Computed values

We ran r2SCAN on an isolated sheet of CdBr2 (uniaxially strained in-plane by +2%, normal to a shortest lattice vector, remaining dimensions unchanged) (remark: without LO-TO splitting) and found that its highest Γ-point phonon frequency is 177 cm-1. We ran PBEsol on Fe6Mn3PdNi2 (P4/mmm) (remark: doubtful; without LO-TO splitting) and found that its highest Γ-point phonon frequency is 275 cm-1. We ran SevenNet-l3i5 (machine-learned potential) on orthorhombic Ta6MoW4Fe (Imm2) (remark: without LO-TO splitting) and found that its highest Γ-point phonon frequency is 190 cm-1. When Ca2Ni3 (P-3m1) is calculated with PBEsol (remark: without LO-TO splitting), the highest Γ-point phonon frequency is 296 cm-1. We ran rVV10 on monoclinic C7H10O5 (P21) (at 2 GPa) (remark: without LO-TO splitting) and found that its highest Γ-point phonon frequency is 3140 cm-1. We ran PBEsol on YIr2Ge2 (P4/nmm) (remark: without LO-TO splitting) and found that its highest Γ-point phonon frequency is 303 cm-1. When monoclinic C18H10Cl2N2O4 (P21/c) is calculated with BEEF-vdW (remark: without LO-TO splitting), the highest Γ-point phonon frequency is 3192 cm-1. We ran PET-OMat-S (machine-learned potential) on tetragonal Tl3MnCl5 (I4/mcm) (remark: without LO-TO splitting) and found that its highest Γ-point phonon frequency is 283 cm-1. We ran SevenNet-0 (machine-learned potential) on tetragonal La2In2Ge2O (I4/mmm) (remark: without LO-TO splitting) and found that its highest Γ-point phonon frequency is 324 cm-1. When La4Pb3 (R-3) is calculated with PET-MAD-S 1.6 (machine-learned potential) (remark: without LO-TO splitting), the highest Γ-point phonon frequency is 114 cm-1. When monoclinic Sr2Zr3O8 (C2/m) is calculated with rigid-ion Morse (force field) (remark: without LO-TO splitting), the highest Γ-point phonon frequency is 760 cm-1. We ran SG4 on hexagonal TiAgAl (P63/mmc) (remark: without LO-TO splitting) and found that its highest Γ-point phonon frequency is 314 cm-1. When hexagonal TaAu2 (P6/mmm) is calculated with MACE-MPA-0 (machine-learned potential) (remark: without LO-TO splitting), the highest Γ-point phonon frequency is 179 cm-1. We ran PBEsol on Ag2CdGeTe3Se (Cm) (remark: without LO-TO splitting) and found that its highest Γ-point phonon frequency is 235 cm-1. We ran MACE-MPA-0+D3(BJ) (machine-learned potential) on orthorhombic CuV2O6 (Amm2) (remark: without LO-TO splitting) and found that its highest Γ-point phonon frequency is 1018 cm-1. We ran HSEsol on tetragonal Sc2Rh4TlAl (P4/mmm) (remark: without LO-TO splitting) and found that its highest Γ-point phonon frequency is 345 cm-1. We ran EAM (force field) on Ta4Pd (Fmmm) (remark: doubtful: it relaxed to a cell whose proportions differ from the given one's by over 8%; without LO-TO splitting) and found that its highest Γ-point phonon frequency is 166 cm-1. We ran PET-OMat-S (machine-learned potential) on Ru2NiCuAl6 (Amm2) (remark: without LO-TO splitting) and found that its highest Γ-point phonon frequency is 372 cm-1. We ran r2SCAN on tetragonal YOF (P4/nmm) (remark: without LO-TO splitting) and found that its highest Γ-point phonon frequency is 548 cm-1. When tetragonal P2O2Te (I4/mmm) is calculated with r2SCAN (remark: without LO-TO splitting), the highest Γ-point phonon frequency is 422 cm-1. When cubic V6PdGa (Pm-3) is calculated with MACE-MPA-0 (machine-learned potential) (remark: without LO-TO splitting), the highest Γ-point phonon frequency is 175 cm-1. We ran r2SCAN+D3(BJ) on C24H15F6O8PSe8 (P-1) (remark: without LO-TO splitting) and found that its highest Γ-point phonon frequency is 3614 cm-1. We ran PET-OMat-S+D3(BJ) (machine-learned potential) on triclinic C20H10N4S2 (P-1) (at 3 GPa) (remark: without LO-TO splitting) and found that its highest Γ-point phonon frequency is 3187 cm-1. We ran PBEsol on monoclinic ordered Sn0.25Si0.75O2 (C2) (ε_biax = +3% in the (001) plane) (remark: without LO-TO splitting) and found that its highest Γ-point phonon frequency is 1184 cm-1. We ran PET-OMat-S (machine-learned potential) on monoclinic Fe2Cu4SeS3 (Cm) (remark: without LO-TO splitting) and found that its highest Γ-point phonon frequency is 371 cm-1. When cubic W2AuSe4 (Fd-3m) is calculated with PBEsol (remark: without LO-TO splitting), the highest Γ-point phonon frequency is 267 cm-1. We ran PBEsol on tetragonal Ru2FeNiAl4 (P4mm) (remark: without LO-TO splitting) and found that its highest Γ-point phonon frequency is 371 cm-1. We ran PET-MAD-S 1.6 (machine-learned potential) on orthorhombic Mg5Ag6Cd (Immm) (remark: without LO-TO splitting) and found that its highest Γ-point phonon frequency is 246 cm-1. We ran MACE-MPA-0 (machine-learned potential) on orthorhombic NiCuPTe2 (Cmc21) (remark: without LO-TO splitting) and found that its highest Γ-point phonon frequency is 278 cm-1. We ran PET-OMat-S (machine-learned potential) on tetragonal FeRh4AuGa2 (P4/mmm) (remark: doubtful: it relaxed to a cell whose proportions differ from the given one's by over 8%; without LO-TO splitting) and found that its highest Γ-point phonon frequency is 238 cm-1. We ran MACE-MPA-0 (machine-learned potential) on C15 CaRh2 (remark: without LO-TO splitting) and found that its highest Γ-point phonon frequency is 239 cm-1. When tetragonal Cr4FeAl5 (P4/mmm) is calculated with MACE-MPA-0 (machine-learned potential) (remark: without LO-TO splitting), the highest Γ-point phonon frequency is 292 cm-1.